Relaxed structures from a DFT study of an O vacancy near the interface of SiO2 on the polar faces of 4H-SiC (model 3)

They can include metastable forms and reference structures, such as a clean host or a free molecule. Learned potentials proposed many of the starting structures, and made any amorphous part.

A periodic cell (C182H16O123Si238, charge +2), relaxed in HSE06:
559
Lattice="10.6704 11.089 0 -11.524 11.089 0 -0.2774 0.1456 26.3739" pbc="T T T"
C 4.111 4.493 0.62
C 3.272 7.48 0.598
C 3.693 15.589 0.604
C 2.841 18.582 0.591
C -0.972 3.014 0.745
C 5.506 9.641 0.691
C -5.594 9.653 0.686
C -3.494 11.882 0.674
C 7.601 11.877 0.686
C -6.501 12.617 0.713
C 4.601 12.615 0.709
C -1.398 14.103 0.736
C -4.398 14.854 0.689
C 6.708 14.857 0.683
C 0.032 0.057 0.758
C 1.952 2.185 0.762
C 1.149 5.221 0.761
C -1.804 5.967 0.81
C -4.787 6.714 0.767
C 6.306 6.708 0.774
C 0.33 8.171 0.804
C -2.589 8.982 0.828
C 8.509 8.981 0.819
C -8.692 10.416 0.839
C 2.409 10.411 0.837
C -0.391 11.143 0.753
C 1.528 13.273 0.752
C 0.724 16.311 0.75
C -2.232 17.059 0.794
C -0.098 19.263 0.799
Si 3.285 13.843 1.238
Si -2.252 4.243 1.335
Si 2.86 5.739 1.278
Si -6.09 7.946 1.301
Si 5.007 7.939 1.313
Si -6.917 10.888 1.289
Si 4.184 10.884 1.287
Si -1.755 12.354 1.279
Si 9.34 12.354 1.286
Si -4.792 13.117 1.317
Si 6.307 13.118 1.317
Si -7.816 13.84 1.25
Si 0.297 14.587 1.341
Si -2.681 15.333 1.324
Si -5.684 16.071 1.314
Si 5.419 16.074 1.306
Si 2.435 16.833 1.265
Si 0.722 3.499 1.352
Si -0.109 6.457 1.382
Si -3.071 7.206 1.358
Si 2.027 8.658 1.379
Si -0.87 9.447 1.415
Si -3.925 10.187 1.371
Si 7.172 10.182 1.376
Si -0.536 17.546 1.37
Si -3.5 18.294 1.351
Si 1.597 19.752 1.378
Si -1.299 20.536 1.412
Si -9.905 11.635 1.63
Si 1.197 11.634 1.625
C 0.743 3.498 3.243
C -2.246 4.236 3.229
C 2.881 5.73 3.189
C -3.083 7.215 3.242
C -6.09 7.941 3.2
C 5.006 7.94 3.209
C -3.933 10.162 3.244
C 7.164 10.161 3.248
C -6.932 10.887 3.204
C 4.167 10.886 3.204
C -1.796 12.363 3.204
C 9.299 12.364 3.21
C -4.799 13.109 3.205
C 6.299 13.111 3.208
C -7.806 13.849 3.176
C 3.295 13.85 3.167
C 0.319 14.586 3.233
C -2.673 15.325 3.218
C -5.67 16.068 3.203
C 5.431 16.068 3.198
C 2.457 16.819 3.178
C -3.511 18.304 3.236
C -0.1 6.459 3.266
C 2.038 8.665 3.268
C -0.922 9.425 3.293
C -0.527 17.547 3.253
C 1.61 19.755 3.264
C -1.35 20.514 3.289
C -9.913 11.632 3.42
C 1.186 11.631 3.416
Si 2.455 4.001 3.833
Si -3.524 5.474 3.842
Si 4.58 6.214 3.836
Si -4.376 8.431 3.848
Si -5.225 11.385 3.846
Si 5.872 11.386 3.849
Si -3.086 13.596 3.834
Si 8.01 13.597 3.843
Si -6.09 14.343 3.82
Si 5.008 14.344 3.821
Si 2.031 15.088 3.824
Si -3.951 16.563 3.836
Si 4.156 17.303 3.828
Si 0.307 1.793 3.911
Si -0.536 4.736 3.869
Si 1.608 6.944 3.877
Si -1.374 7.696 3.886
Si 6.721 8.431 3.85
Si -7.357 9.167 3.858
Si 3.74 9.168 3.864
Si 0.766 9.885 3.947
Si -2.219 10.651 3.873
Si 8.877 10.652 3.875
Si -8.183 12.136 3.886
Si 2.917 12.136 3.885
Si -0.117 12.88 3.905
Si -0.961 15.823 3.856
Si 1.182 18.03 3.865
Si -1.801 18.784 3.877
Si 0.338 20.973 3.944
C 2.46 3.999 5.739
C -3.519 5.472 5.742
C 4.585 6.215 5.733
C -4.375 8.424 5.745
C 6.721 8.427 5.745
C -5.222 11.379 5.74
C 5.874 11.382 5.746
C -3.086 13.597 5.734
C 8.01 13.6 5.745
C -6.082 14.342 5.72
C 5.017 14.342 5.725
C 2.036 15.084 5.729
C -3.947 16.561 5.733
C 4.161 17.301 5.728
C 0.319 1.786 5.792
C -0.526 4.738 5.766
C 1.609 6.949 5.772
C -1.378 7.693 5.779
C -7.357 9.168 5.754
C 3.738 9.172 5.761
C 0.76 9.898 5.823
C -2.228 10.643 5.768
C 8.868 10.647 5.769
C -8.195 12.131 5.773
C 2.903 12.131 5.774
C -0.106 12.872 5.786
C -0.952 15.823 5.751
C 1.185 18.034 5.758
C -1.805 18.781 5.768
C 0.333 20.986 5.817
Si -4.798 13.107 6.34
Si -2.66 15.328 6.348
Si -5.658 16.07 6.342
Si 5.44 16.069 6.349
Si 0.757 3.511 6.386
Si -2.233 4.241 6.362
Si 2.887 5.719 6.374
Si -0.096 6.463 6.393
Si -3.089 7.197 6.369
Si -6.081 7.931 6.361
Si 5.015 7.935 6.368
Si 2.04 8.668 6.41
Si -0.953 9.412 6.413
Si -3.939 10.144 6.365
Si 7.157 10.147 6.369
Si -6.924 10.889 6.372
Si 4.172 10.892 6.382
Si -9.914 11.638 6.394
Si 1.185 11.639 6.401
Si -1.81 12.369 6.378
Si 9.286 12.371 6.384
Si 6.298 13.109 6.353
Si -7.782 13.86 6.361
Si 3.315 13.858 6.365
Si 0.332 14.598 6.377
Si 2.461 16.802 6.363
Si -0.522 17.547 6.375
Si -3.516 18.286 6.361
Si 1.614 19.751 6.396
Si -1.382 20.501 6.404
C -4.799 13.101 8.226
C 6.3 13.104 8.243
C -7.788 13.857 8.245
C -2.65 15.33 8.233
C -5.659 16.07 8.23
C 5.441 16.069 8.244
C -3.508 18.287 8.246
C 0.763 3.508 8.282
C -2.222 4.245 8.253
C 2.883 5.722 8.269
C -0.091 6.471 8.292
C -3.082 7.197 8.262
C -6.082 7.926 8.254
C 5.013 7.931 8.258
C 2.035 8.673 8.303
C -0.95 9.413 8.311
C -3.937 10.133 8.258
C 7.16 10.139 8.262
C -6.931 10.885 8.256
C 4.166 10.888 8.268
C -9.919 11.637 8.292
C 1.18 11.638 8.3
C -1.804 12.361 8.257
C 9.292 12.366 8.265
C 3.311 13.854 8.25
C 0.337 14.594 8.269
C 2.459 16.801 8.255
C -0.516 17.554 8.267
C 1.61 19.753 8.287
C -1.379 20.504 8.297
Si -3.936 3.749 8.842
Si -6.515 12.621 8.85
Si -4.366 14.837 8.821
Si 2.046 2.274 8.903
Si -0.949 2.998 8.878
Si 4.157 4.486 8.873
Si 1.182 5.235 8.911
Si -1.798 5.976 8.891
Si -4.787 6.707 8.867
Si 6.311 6.708 8.857
Si 3.311 7.44 8.912
Si 0.332 8.191 8.949
Si -2.65 8.909 8.92
Si -5.649 9.65 8.868
Si 5.449 9.654 8.881
Si -8.637 10.394 8.887
Si 2.461 10.4 8.915
Si -0.531 11.141 8.93
Si 10.563 11.14 8.921
Si -3.511 11.865 8.851
Si 7.588 11.866 8.867
Si 4.581 12.62 8.87
Si 1.617 13.365 8.912
Si -1.374 14.084 8.864
Si 3.73 15.568 8.878
Si 0.755 16.319 8.897
Si -2.223 17.061 8.867
Si 2.885 18.513 8.893
Si -0.101 19.273 8.919
Si -3.08 19.998 8.911
C -3.926 3.753 10.716
C -3.518 11.852 10.727
C 7.59 11.855 10.749
C -6.524 12.62 10.736
C -1.373 14.07 10.745
C -4.362 14.837 10.685
C -5.203 17.8 10.736
C -0.945 2.987 10.771
C 4.148 4.487 10.769
C 1.177 5.233 10.821
C -1.783 5.983 10.794
C -4.781 6.713 10.759
C 3.304 7.439 10.82
C -2.641 8.898 10.842
C -5.655 9.643 10.76
C 5.45 9.648 10.768
C -8.64 10.391 10.782
C 2.46 10.405 10.813
C -11.636 11.146 10.841
C -0.538 11.145 10.847
C 4.577 12.618 10.757
C -9.469 13.361 10.818
C 1.623 13.371 10.824
C 3.726 15.567 10.774
C 0.751 16.32 10.799
C -2.204 17.063 10.754
C 2.877 18.501 10.798
C -0.098 19.283 10.838
C -3.067 19.985 10.828
C 0.339 8.202 10.883
Si -2.211 4.245 11.325
Si -5.224 4.979 11.304
Si -6.928 10.892 11.343
Si -4.796 13.107 11.261
Si 6.302 13.104 11.283
Si -2.642 15.326 11.287
Si -5.645 16.072 11.287
Si 0.752 3.495 11.387
Si 2.883 5.716 11.442
Si -6.087 7.915 11.363
Si 5.031 7.918 11.378
Si -9.051 8.667 11.408
Si -3.941 10.137 11.368
Si 7.161 10.131 11.383
Si 4.179 10.888 11.388
Si -9.911 11.629 11.407
Si 1.183 11.645 11.437
Si -1.855 12.374 11.421
Si 9.252 12.376 11.44
Si -7.752 13.864 11.436
Si 0.313 14.595 11.398
Si 2.448 16.773 11.447
Si -0.514 17.551 11.444
Si -3.498 18.238 11.422
Si -0.085 6.472 11.467
Si -3.083 7.164 11.451
Si 2.058 8.7 11.489
Si -0.948 9.433 11.521
Si 3.339 13.858 11.459
Si -1.376 20.512 11.492
C -5.239 4.99 13.126
C -4.807 13.085 13.074
C 6.304 13.086 13.097
C -2.618 15.336 13.107
C -5.664 16.079 13.105
C -2.172 4.26 13.176
C -3.964 10.115 13.246
C -6.917 10.896 13.239
C 0.749 3.481 13.287
C -6.1 7.89 13.272
C 5.039 7.887 13.254
C -9.023 8.675 13.319
C 7.156 10.107 13.261
C 4.204 10.885 13.275
C -9.898 11.638 13.303
C 1.182 11.68 13.322
C 0.281 14.602 13.278
C -3.491 18.188 13.35
C 2.88 5.71 13.386
C -0.06 6.476 13.429
C -3.099 7.123 13.413
C 2.088 8.733 13.425
C -1.915 12.384 13.356
C 9.217 12.392 13.408
C -7.713 13.877 13.428
C 3.377 13.866 13.442
C 2.444 16.746 13.405
C -0.485 17.562 13.373
C -0.946 9.455 13.499
C -1.361 20.533 13.464
Si -5.2 11.428 13.738
Si -0.53 4.728 13.821
Si 4.647 6.151 13.844
Si 6.751 8.347 13.833
Si -4.397 8.387 13.835
Si -7.305 9.177 13.805
Si 5.911 11.417 13.776
Si -0.187 12.885 13.84
Si -3.238 13.744 13.84
Si 0.297 1.735 13.851
Si -2.814 2.648 13.879
Si 2.453 3.971 13.945
Si -3.572 5.271 13.895
Si -8.168 12.135 13.889
Si 2.94 12.11 13.915
Si -5.859 14.397 13.869
Si 5.222 14.385 13.879
Si -1.018 15.835 13.873
Si -3.981 16.35 13.857
Si 4.191 17.217 13.858
Si 1.674 7.017 14.034
Si -1.394 7.686 14.037
Si 3.87 9.166 13.959
Si -10.266 9.92 13.972
Si 8.788 10.644 14.006
Si -2.33 10.662 14.001
Si 1.963 14.991 14.018
Si 1.233 18.052 13.991
Si -1.806 18.754 14.002
Si 0.813 10.002 14.073
C -3.936 3.732 15.113
C -4.357 14.818 15.082
O -5.134 11.615 15.364
O 6.061 11.644 15.389
O 0.357 1.802 15.525
O 4.813 5.926 15.458
O -6.259 5.97 15.476
H -1.411 7.616 15.524
O 6.717 8.236 15.456
O -4.623 8.385 15.455
O -8.111 11.924 15.531
O 3.002 11.934 15.536
O -0.341 12.979 15.451
O -1.369 15.89 15.496
H -1.82 18.736 15.484
O 2.123 3.826 15.605
O -0.509 4.443 15.616
O 4.247 9.141 15.587
O -9.831 9.972 15.6
O -2.699 10.66 15.635
O 8.484 10.655 15.64
O 1.63 14.735 15.649
O 1.445 18.29 15.619
O 1.808 7.223 15.669
O -7.154 9.404 15.689
O 1.015 10.257 15.715
Si 0.723 3.222 16.116
Si -8.447 10.518 16.232
H -4.353 14.817 16.166
H 6.712 14.803 16.198
Si -4.033 11.131 16.444
Si 5.566 8.73 16.48
Si 7.134 11.082 16.459
Si 0.594 13.761 16.506
Si -5.684 8.853 16.55
Si 1.972 11.275 16.593
Si 4.697 6.036 17.057
Si -1.047 15.984 17.077
Si 4.211 17.154 17.065
Si 1.89 6.835 17.235
Si 1.418 17.841 17.179
Si -0.53 4.903 17.306
O 6.317 9.93 17.269
O -4.908 10.03 17.314
O 1.281 12.561 17.32
O -3.66 12.324 17.434
O 0.081 17.055 17.376
O 3.16 5.901 17.504
O 0.551 6.01 17.474
O 5.217 7.515 17.483
O -6.113 7.621 17.47
O 7.523 12.262 17.471
O -0.387 14.569 17.503
O 2.688 16.898 17.471
O 0.203 3.47 17.632
O -8.346 10.644 17.794
O 2.71 10.552 17.816
O -6.042 15.925 17.768
O 5.095 16.062 17.823
O -2.211 16.565 18.041
O -1.785 5.499 18.082
O 1.833 7.902 18.436
O 1.415 18.956 18.353
Si -3.931 12.773 18.947
Si 7.178 12.768 18.947
O 6.596 14.276 18.908
O -4.473 14.29 19.006
Si -5.789 15.211 19.195
Si 5.31 15.214 19.188
O -0.58 7.687 19.445
Si -8.513 10.571 19.416
Si 2.581 10.572 19.431
Si -1.9 17.377 19.443
O -0.99 18.739 19.383
Si -1.48 6.335 19.515
O -7.039 14.284 19.639
O 4.046 14.298 19.596
Si 0.923 8.265 19.746
O -5.021 11.8 19.659
O 6.109 11.797 19.681
O -2.531 12.647 19.744
Si 0.5 19.32 19.67
O -9.933 9.85 19.75
O 8.563 12.756 19.785
O -7.264 9.653 19.898
O 3.827 9.656 19.926
O 1.158 9.871 19.852
O -2.934 6.744 20.029
O -8.48 12.076 20.012
O 2.636 12.074 20.041
O -3.342 17.83 19.984
O -5.527 16.356 20.293
O -5.057 5.196 20.353
O -0.681 5.208 20.367
O -1.119 16.306 20.383
O -5.258 7.851 20.497
O 5.881 7.914 20.495
Si 3.419 13.314 20.738
Si -4.337 6.563 20.814
Si -7.682 13.294 20.757
Si -4.744 17.69 20.764
Si -6.325 8.954 21.028
Si 4.778 8.968 21.039
O 0.961 18.76 21.125
O 1.371 7.65 21.179
Si -5.248 11.707 21.274
Si 5.847 11.724 21.294
Si -2.455 12.736 21.354
Si 8.617 12.815 21.397
O 4.596 12.673 21.645
O -5.488 10.168 21.708
O 5.578 10.197 21.746
O -6.525 12.611 21.657
O -8.61 14.157 21.745
O 2.502 14.195 21.72
O -1.684 3.224 21.83
Si -0.74 4.522 21.84
O -2.031 14.218 21.761
Si -1.166 15.567 21.82
O -3.928 12.353 21.941
O 3.823 8.148 22.038
O -7.296 8.183 22.041
O -1.427 11.672 21.982
O 9.682 11.782 22.017
O 7.164 12.37 21.974
O 2.795 5.714 22.088
O 2.362 16.833 22.085
Si 2.485 7.291 22.307
O -4.411 17.502 22.336
Si 2.037 18.406 22.291
O 0.696 4.166 22.439
O -3.995 6.395 22.384
O 0.28 15.269 22.441
Si 2.298 4.272 22.627
Si 1.879 15.381 22.615
O -1.455 5.612 22.767
O -1.94 16.548 22.814
O -2.303 9.575 23.282
O 8.74 9.673 23.278
Si -2.852 5.985 23.447
Si -1.593 11.023 23.446
Si -3.3 17.098 23.427
Si 9.492 11.095 23.463
O 1.588 18.725 23.849
O 2.04 7.595 23.867
O -11.231 11.065 24.124
O -0.125 11.053 24.117
O 2.693 4.195 24.206
O 2.301 15.296 24.189
O -2.816 18.387 24.252
O -2.493 7.243 24.366
Si -3.038 8.732 24.45
O -2.525 11.866 24.445
Si -3.444 19.836 24.428
O -3.29 4.839 24.462
O -4.645 8.677 24.522
O 8.59 11.956 24.479
O -3.872 16.096 24.526
O 6.478 8.6 24.552
O -6.284 15.139 24.641
O 4.87 15.279 24.612
O -7.14 9.132 24.697
O 3.985 9.084 24.7
O 5.976 11.073 24.681
O -5.179 11.156 24.69
O 6.638 13.491 24.689
O -4.3 13.561 24.669
O 4.085 6.38 24.774
O 3.633 17.517 24.761
Si 3.905 4.8 25.125
Si 3.186 7.713 25.065
Si -7.937 7.756 25.053
Si 3.493 15.934 25.109
Si -5.722 9.709 25.204
Si 5.403 9.651 25.213
Si -3.936 12.096 25.195
Si 7.152 12.076 25.211
Si -4.786 14.973 25.213
Si 6.33 14.96 25.203
Si -10.706 11.495 25.58
Si 0.396 11.488 25.573
O 1.363 1.974 25.736
O 0.939 13.057 25.727
O -2.545 9.411 25.819
O 8.559 9.418 25.81
O -9.362 10.559 25.806
O 1.741 10.553 25.803
H -1.214 3.184 26.022
H 0.816 5.36 26.038
H -5.044 6.864 26.046
H -6.775 12.748 25.989
H 4.334 12.741 25.985
H -1.64 14.271 26.013
H 0.391 16.447 26.026
H -2.048 6.129 26.095
H 6.046 6.853 26.054
H 0.05 8.326 26.082
H -2.479 17.224 26.079
H -0.377 19.422 26.076
